First-principles data

Calculations on K3PaPu2S6 (C2/m) with r2SCAN+rVV10 yield a D(EF) of 0.61 per eV per atom.
Calculations on PS2ScSe2 (P-1) with HSE06 yield a theoretical energy band gap of 2.0 eV.
Calculations on NiAu3Sn6 (P21/c) with r²SCAN yield a Sn 5p electron count per atom (filled states) of 2.6 and a barycentre of the filled part of the Sn 5p band referenced to the Fermi energy of -3.48 eV.
Calculations on NiGeSbO6 (P-31c) with r2SCAN+U yield a Ni 3d electron count per atom (filled states) of 8.1, an occupied Ni 3d band centre relative to the VBM of -2.55 eV, a Ge 4s electron count per atom (filled states) of 0.6, an occupied Ge 4s band centre relative to the VBM of -7.77 eV, a Ge 4p electron count per atom (filled states) of 0.9 and an occupied Ge 4p band centre relative to the VBM of -4.69 eV.
Calculations on C5H5NO2 (P212121) with r2SCAN+rVV10 yield an average atomic basin volume of carbon from Bader analysis of 9.4 Å3, an average atomic basin volume of hydrogen from Bader analysis of 4.6 Å3, an average atomic basin volume of oxygen from Bader analysis of 17.0 Å3 and an average atomic basin volume of nitrogen from Bader analysis of 14.0 Å3.
Calculations on Al3AuMg3Si2 (P-62m) with r²SCAN yield an average atomic basin volume of magnesium from Bader analysis of 6.2 Å3, an average atomic basin volume of gold from Bader analysis of 38.6 Å3, an average atomic basin volume of aluminum from Bader analysis of 9.2 Å3 and an average atomic basin volume of silicon from Bader analysis of 36.3 Å3.
With r²SCAN, we obtain for Sr2Au4Zn3Ge (P-4m2) a partial DOS of Sr 4d states at EF per eV and Sr atom of 0.43, a partial DOS of Au 5d states at EF per eV and Au atom of 0.056, a partial DOS of Zn 3d states at EF per eV and Zn atom of 0.005, a partial DOS of Ge 4s states at EF per eV and Ge atom of 0.034 and a partial DOS of Ge 4p states at EF per eV and Ge atom of 0.36.
With r2SCAN+rVV10, we obtain for AsCl2Cs5Se4 (Amm2) a first-neighbor distance r(As–Se) of 2.31 angstrom and a first-neighbor distance r(Cs–Cl) of 3.45 angstrom.